## tetragonal manganese selenide [I4̄m2, no. 119]
HSE03 results
calculated band gap: 3.00 eV
experimental value: MnSe (NaCl type, Fm-3m): band gap 2.5 eV